Zn2Ni3Sr2 (C2/m) | DFT-r2SCAN | elastic modulus c11: 85.3 GPa | elastic modulus c12: 32.1 GPa | elastic modulus c13: 31.2 GPa | elastic modulus c22: 119 GPa | elastic modulus c23: 42.1 GPa | elastic modulus c33: 105 GPa
Ni2Mg2Sr (I4/mmm) | DFT-r2SCAN | elastic modulus c11: 83.8 GPa | elastic modulus c12: 36.3 GPa | elastic modulus c13: 43.8 GPa | elastic modulus c33: 93.2 GPa | elastic modulus c44: 31.2 GPa | elastic modulus c66: 31.6 GPa
ferroelectric sodium nitrite | DFT-r2SCAN | elastic modulus c44: 15.1 GPa | elastic modulus c55: 5.3 GPa | elastic modulus c66: 9.9 GPa
cuprous oxide (P2_1/m) | DFT-r2SCAN | elastic modulus c11: 49.6 GPa | elastic modulus c12: 47.3 GPa | elastic modulus c13: 57.4 GPa | elastic modulus c22: 164 GPa | elastic modulus c23: 76.7 GPa | elastic modulus c33: 127 GPa
NiCaF4 (C2/c) | r2SCAN+U | elastic modulus c11: 186 GPa | elastic modulus c12: 58.9 GPa | elastic modulus c13: 66.0 GPa | elastic modulus c22: 142 GPa | elastic modulus c23: 65.9 GPa | elastic modulus c33: 137 GPa
GaLaC (C2/m) | DFT-r2SCAN | elastic modulus c11: 159 GPa | elastic modulus c12: 39.3 GPa | elastic modulus c13: 49.8 GPa | elastic modulus c22: 155 GPa | elastic modulus c23: 46.1 GPa | elastic modulus c33: 113 GPa
WCrO4 (P2_1/c) | r2SCAN+U | elastic modulus c44: 150 GPa | elastic modulus c55: 109 GPa | elastic modulus c66: 193 GPa | elastic modulus c15: 50.0 GPa | elastic modulus c25: -20.6 GPa | elastic modulus c35: 26.7 GPa
bowieite (rhodium(III) sulfide) | DFT-r2SCAN | elastic modulus c11: 295 GPa | elastic modulus c12: 86.4 GPa | elastic modulus c13: 81.3 GPa | elastic modulus c22: 279 GPa | elastic modulus c23: 132 GPa | elastic modulus c33: 274 GPa
Sc2La3S7 (Cm) | DFT-r2SCAN | elastic modulus c44: 28.0 GPa | elastic modulus c55: 40.1 GPa | elastic modulus c66: 53.5 GPa | elastic modulus c15: -7.1 GPa | elastic modulus c25: -2.9 GPa | elastic modulus c35: -0.8 GPa
Zn3Cu3Pd2 (Pmmm) | DFT-r2SCAN | elastic modulus c11: 193 GPa | elastic modulus c12: 128 GPa | elastic modulus c13: 136 GPa | elastic modulus c22: 191 GPa | elastic modulus c23: 135 GPa | elastic modulus c33: 190 GPa
BaMg2Ir2 (I4/mmm) | DFT-r2SCAN | elastic modulus c11: 124 GPa | elastic modulus c12: 30.6 GPa | elastic modulus c13: 60.4 GPa | elastic modulus c33: 135 GPa | elastic modulus c44: 35.9 GPa | elastic modulus c66: 30.8 GPa
Ca3Fe2Cu2As4 (P2/c) | DFT-r2SCAN | elastic modulus c46: 5.1 GPa